Computed values

When CuS₄Se₄Zr₄ (F4̄3m, cubic) is calculated with SevenNet-l3i5 (machine-learned potential), the lowest optical phonon at the zone centre (negative if imaginary) is 52.40 cm⁻¹.
We ran PET-MAD-S 1.6 (machine-learned potential) on Nb₅RhTa₄ (P4/mmm, tetragonal) and found that its lowest optical phonon at the zone centre (negative if imaginary) is 37.86 cm⁻¹.
We ran PBEsol on ScPd2AgGa2 (P-3m1) and found that its lowest optical phonon at the zone centre (negative if imaginary) is 62.08 cm⁻¹.
We ran MACE-MPA-0 (machine-learned potential) on CoFe₂Ni₃ (Cmmm, orthorhombic) and found that its lowest optical phonon at the zone centre (negative if imaginary) is 153.2 cm⁻¹.
When AlCo₈ (I4/mmm, tetragonal) is calculated with PBEsol, the lowest optical phonon at the zone centre (negative if imaginary) is 169.3 cm⁻¹.
We ran MACE-MPA-0 (machine-learned potential) on Cs4PtO4 (C2/m) and found that its lowest optical phonon at the zone centre (negative if imaginary) is 53.44 cm⁻¹.
When Cr₂MoN₄Nb (P3m1, trigonal) is calculated with MACE-MPA-0 (machine-learned potential), the lowest optical phonon at the zone centre (negative if imaginary) is 107.3 cm⁻¹.
We ran PBEsol on C₄Nb₂Ti₃ (C2/m, monoclinic) and found that its lowest optical phonon at the zone centre (negative if imaginary) is 173.4 cm⁻¹.
When Br₂S₂Zr (C2/m, monoclinic) is calculated with SevenNet-0+D3(BJ) (machine-learned potential), the lowest optical phonon at the zone centre (negative if imaginary) is 51.86 cm⁻¹.
We ran PBEsol on Au₃Bi₂Mg₈ (Cmmm, orthorhombic) and found that its lowest optical phonon at the zone centre (negative if imaginary) is 32.77 cm⁻¹.
We ran MACE-MPA-0 (machine-learned potential) on BrCaI₂Rb (P2₁/m, monoclinic) and found that its lowest optical phonon at the zone centre (negative if imaginary) is 24.28 cm⁻¹.
We ran PBEsol on Gd₂O₅Zr (Cmcm, orthorhombic) and found that its lowest optical phonon at the zone centre (negative if imaginary) is 81.32 cm⁻¹.
When IrCuZnGa (I-4m2) is calculated with MACE-MPA-0 (machine-learned potential), the lowest optical phonon at the zone centre (negative if imaginary) is 69.77 cm⁻¹.
We ran PET-MAD-S 1.6 (machine-learned potential) on Au₂Cu₃ (R3̄m, rhombohedral) and found that its lowest optical phonon at the zone centre (negative if imaginary) is 61.79 cm⁻¹.
When Bi₂CsNa₅ (P3m1, trigonal) is calculated with PBEsol, the lowest optical phonon at the zone centre (negative if imaginary) is 25.24 cm⁻¹.
We ran MACE-MPA-0 (machine-learned potential) on Cr₂MnO₈Te (Cmmm, orthorhombic) (remark: not the ground state) and found that its lowest optical phonon at the zone centre (negative if imaginary) is 92.82 cm⁻¹.
We ran SevenNet-l3i5+D3(BJ) (machine-learned potential) on LuO₆ScY₂ (P2₁/c, monoclinic) and found that its lowest optical phonon at the zone centre (negative if imaginary) is 45.98 cm⁻¹.
When Au₆GeSr (R3̄m, rhombohedral) is calculated with PBEsol, the lowest optical phonon at the zone centre (negative if imaginary) is 30.13 cm⁻¹.
We ran PET-MAD-S 1.6+D3(BJ) (machine-learned potential) on NaRbS₂Zn (C2/c, monoclinic) and found that its lowest optical phonon at the zone centre (negative if imaginary) is 38.28 cm⁻¹.
We ran PBEsol on Ag₃BrI₂ (Imm2, orthorhombic) and found that its lowest optical phonon at the zone centre (negative if imaginary) is 23.02 cm⁻¹.
We ran SevenNet-l3i5 (machine-learned potential) on CrNiN2 (I-42d) and found that its lowest optical phonon at the zone centre (negative if imaginary) is -105.8 cm⁻¹.
When Ca4PdIn (C2/c) is calculated with PBEsol, the lowest optical phonon at the zone centre (negative if imaginary) is 46.23 cm⁻¹.
We ran PET-OMat-S (machine-learned potential) on AlCoHf (P6̄2m, hexagonal) and found that its lowest optical phonon at the zone centre (negative if imaginary) is 98.61 cm⁻¹.
When CsKS (P4/nmm, tetragonal) is calculated with PBEsol, the lowest optical phonon at the zone centre (negative if imaginary) is 44.20 cm⁻¹.